When NbTiGe₂ (space group Pmm2) is calculated with PBE, the formation energy is -0.3 eV atom⁻¹.
We ran PBEsol on BiLiTeO₆ (space group Imma) ((001) plane strained biaxially by +1.5%) (remark: doubtful: the gap is so narrow that the bands may be inverted) and found that its conduction-band effective mass is 0.40 mₑ.
When petedunnite (ZnCaSi₂O₆) (shear strain of +2.25% between the [100] and [010] directions) is calculated with rigid-ion Morse (force field), the total energy per atom referenced to zero strain is 0.863 meV/atom and the shear stress is 1.112 GPa.
When Sn2Ge3SiN8 (space group Cm) is calculated with PBEsol, the bulk modulus is 215 GPa.